wurtzite GaN (P63mc, No. 186), fluorine-cadmium pair (F_N–Cd_Ga), charge 0, spin 1/2, about C1 symmetry, nucleus: Ga with 3 N at 1.94 to 1.96 Å, with the most spin; PBEsol on HSE06 geometries (remark: this charge is never the stable one); ⁶⁹Ga nuclear quadrupole coupling eQV_zz/h: 41.0 MHz; ∫(ρ↑ − ρ↓) dV over the atom's Voronoi cell: 0.256 electrons
beta-Ga2O3 (C2/m), Fe on Ga's site next to Mg on Ga's site, charge +1, spin 3/2, on the Ga site with 6 O at a mean 2.00 Å and the Ga site with 6 O at a mean 2.00 Å, about C1 symmetry, nucleus: Ga with 6 O at 1.92 to 2.12 Å, 3.09 Å from the atom with the most spin; r²SCAN on HSE06 geometries (remark: the ground state is unsure); ⁶⁹Ga nuclear quadrupole coupling eQV_zz/h: 17.0 MHz; ∫(ρ↑ − ρ↓) dV over the atom's Voronoi cell: 0.003 electrons